DFT results

TiN (titanium(III) nitride) [Fm-3m], Al solute, chemical potentials bounded by the elemental phases or spontaneous vacancy formation, competing compounds not considered by PBEsol on r²SCAN geometries (remark: the same calculation in r2SCAN missed its lab check) → activation energy for Ti-vacancy-mediated diffusion at equilibrium under Ti-rich conditions, referenced to the most stable site 6.36 eV, activation energy for N-vacancy-mediated diffusion at equilibrium under Ti-rich conditions, referenced to the most stable site 7.39 eV, activation energy for Ti-vacancy-mediated diffusion at equilibrium under N-rich conditions, referenced to the most stable site 3.82 eV, activation energy for N-vacancy-mediated diffusion at equilibrium under N-rich conditions, referenced to the most stable site 15.00 eV
reaction [WO₄]²⁻ + H₄SiO₄ ⇌ [WO₃(H₂SiO₄)(H₂O)]²⁻ in aqueous solution, ligand, in any protonation state: silicate by PBE0-D3(BJ)/SMD//B3LYP-D4 with 12 explicit outer waters (remark: not checked against measurements, and ωB97M-V/SMD's mean absolute error on binding constants is 1.8 log units) → logarithm of the equilibrium constant (log_10 K) at 25 °C -10.3
bare Co(0001) surface, ordered monolayer of the sulfonic acid C18H38O3S (R-SO3H → RSO3* + ½ H2, R = octadecyl), surface density 4.76 molecules per nm², 1 in each cell by optB88-vdW on rev-vdW-DF2 geometries (remark: not checked against measurements; uncertain by about 0.2 μB) → FM slab spin moment difference, coated minus uncoated 0.0 μB per molecule
free-standing (010) slab of monoclinic (P21/c) HfO₂ with 6 cation layers, 1 H₂O adsorbed on each surface per 26 Å² cell by HSE06 on r²SCAN+rVV10 geometries (remark: not checked against measurements; sensitive to the arrangement of H; the k-mesh can miss a band edge) → depth of the valence band maximum below the higher of the two surface vacuum levels 7.88 eV, ionization energy (IE) on the side with the lower vacuum energy 7.57 eV, electron affinity (E_vac − EC), higher-E_vac face 2.01 eV, lower-vacuum-level-side electron affinity 1.71 eV, theoretical E_gap (counting any surface states) 5.9 eV
the aqueous reaction H3PO4 + Zn(OH)(OSn(OH)3)(H2O)2 → Sn(OH)3(OP(O)(OH)2) + Zn(OH)2(H2O)2, undissociated molecules at 1 mol/L in pure water, no explicit solvent by LC-ωPBE-D3(BJ)/SMD//B3LYP-D4 (remark: checked against only a few measurements) → free-energy change ΔG from reactants to products at 25 °C -7.8 kJ/mol
near-interface Si dangling bond backed by three C, Al₂O₃ on 4H-SiC(0001), 0.9 Å into the 4H-SiC from interface 1, the Si face, (0001), of 4H-SiC against Al2O3, total charge +1, reaction: among the atoms of Si-H + H in a bond of the channel, a step that breaks C-H, Si-H and Al-O and forms O-H by r2SCAN meta-GGA (remark: one path at one site in one model; a more direct path may be much lower; not checked against measurements) → forward reaction barrier 0.67 eV, activation energy for the reverse reaction, Ea,r 2.17 eV
a-Si₃N₄ slab terminated by NH₂ (4.3 nm⁻²) and NH (4.3 nm⁻²), reaction WF6 → WF5* + F* at a full inhibitor layer of acetylacetone (enol) (bound by Hacac + NH2* → C5H7O2* + NH3; 3.4 per nm²), surface cell area 1.16 nm², p = 10 Pa by transition-state theory on optB88-vdW//r²SCAN+rVV10 (remark: not checked against measurements; from a constrained structure, not a true saddle; its edge-sharing tetrahedra may be unusually reactive; one patch of a glass that a learned potential made; the slab has a lower form; with estimated vibrations) → Arrhenius Ea of the reaction from the adsorbed state at 400 °C 1.60 eV, log10 of the forward rate constant from the adsorbed state (s⁻¹) at 400 °C 0.7, log10 of the rate constant of the reverse reaction in s⁻¹ at 400 °C 6.2, log10 of the forward turnover frequency in s⁻¹ at 400 °C, neglecting the reverse reaction -8.4
gas-phase reaction WO2Cl2 + H2O → WO2Cl(OH) + HCl by transition-state theory on ωB97M(2)//PBE0-D3(BJ) (remark: not checked against measurements; the barrier from the reactants' complex may be much higher) → log10 of the rate per molecule in s⁻¹ at a co-reactant partial pressure of 100 Pa and 200 °C -2.0, log10 of the rate per molecule in s⁻¹ at a co-reactant partial pressure of 100 Pa and 300 °C -1.2, log10 of the rate per molecule in s⁻¹ at a co-reactant partial pressure of 100 Pa and 400 °C -0.6